DFT results

1. monoclinic RbTlPSe₄ [P2₁/m]: r2SCAN+rVV10 phosphorus electric field gradient (Vzz) 1.70 ×10²¹ V/m², (Vxx − Vyy)/Vzz at the P site 0.80
2. hexagonal MoRuP₂ [P6₃/mmc]: r2SCAN CIELAB lightness L* 76, CIELAB a* (+ red, − green) -1, colour coordinate b* 2, metric chroma C*ab 2
3. tetragonal Sr₃Cu₂O₄Br₂ [I4/mmm]: r2SCAN+rVV10 electron effective mass in the ab plane 0.64 mₑ
4. orthorhombic Sr₂CuGeSi₂ [Fmmm]: r2SCAN unscreened Drude plasma frequency ħω_p 1.75 eV, minimum Drude plasma frequency over polarization directions 1.31 eV, lowest plasmon energy 13.11 eV, total solar absorptance of an opaque surface 59 %, visible light transmittance of a 10 nm film 28 %, width of the photon-energy range with hyperbolic dispersion 0.00 eV
5. tetragonal MoPd₄Pt₄ [I4/mmm]: r2SCAN average QTAIM charge of Mo 1.31 e, average QTAIM charge of Pd -0.01 e, average QTAIM charge of Pt -0.32 e
6. hexagonal Sr₂Pt₃Zn [P6₃/mmc]: r2SCAN unscreened Drude plasma frequency ħω_p 3.61 eV, lowest plasmon energy 11.71 eV, plasmonic quality factor −ε1/ε2 at 633 nm 0.01, total solar absorptance of an opaque surface 44 %, visible light transmittance of a 10 nm film 31 %, width of the photon-energy range with hyperbolic dispersion 0.00 eV
7. tetragonal Mg₄ZrAu₅ [P4/mmm]: r2SCAN Drude plasma energy ħΩ_p 6.55 eV, rms band velocity at the Fermi level 9.51 ×10⁵ m/s, bulk resistivity × electron mean free path 11.3 ×10⁻¹⁶ Ω m², ħω_p,min 5.43 eV, largest intraband plasma frequency 7.04 eV, resistivity scaling figure of merit ρλ for the best axis 9.75 ×10⁻¹⁶ Ω m²
8. monoclinic Li₃V₂F₈ [P2₁/c]: r2SCAN+U current spin polarization 100 %
9. orthorhombic Dy₂NiSn₆ [Cmmm]: r2SCAN imaginary part of the dielectric constant due to interband transitions at 0.5 eV 52, imaginary part of the dielectric constant due to interband transitions at 0.75 eV 48, imaginary part of the dielectric constant due to interband transitions at 1 eV 33, imaginary part of the dielectric constant due to interband transitions at 1.25 eV 29, imaginary part of the dielectric constant due to interband transitions at 1.5 eV 31, imaginary part of the dielectric constant due to interband transitions at 2 eV 23
10. tetragonal SrFeZnGa₂ [P4/mmm]: r2SCAN ρλ along the worst axis 158 ×10⁻¹⁶ Ω m²
11. MnPaBr6 [R-3]: r2SCAN+U+rVV10 Js 0.28 T
12. orthorhombic CsCdInF₆ [Imma]: r2SCAN m*_DOS (electrons) 0.53 mₑ, effective DOS Nc (T = 300 K) 9.7e+18 per cm³, energy offset of the second conduction band from the first 3.27 eV, valence-band hole effective mass 2.2 mₑ, valence-band density-of-states effective mass 2.6 mₑ, effective density of states for holes at T = 300 K 1e+20 per cm³
13. monoclinic Cd₂PtBr₈ [C2/m]: r2SCAN+rVV10 electron effective mass along b 5.0 mₑ, conduction-band effective mass 2° off the bc-plane normal 6.0 mₑ, me* at 2° from c 9.7 mₑ
14. rhombohedral K₄TlPu₃Se₈ [R3̄m]: r2SCAN+rVV10 density of states at the Fermi level with spin-orbit coupling 0.82 per eV per atom
15. KYVCl6 [P-31c]: r2SCAN+U+rVV10 formation energy relative to the convex hull 27 meV atom⁻¹, density 2.54 g/cm^3
16. monoclinic Ba₂Ag₇Ga₂ [C2/m]: r2SCAN unscreened Drude plasma frequency ħω_p 3.68 eV, minimum Drude plasma frequency over polarization directions 3.12 eV, lowest plasmon energy 8.99 eV, plasmonic quality factor −ε1/ε2 at 633 nm 0.76, total solar absorptance of an opaque surface 32 %, visible light transmittance of a 10 nm film 33 %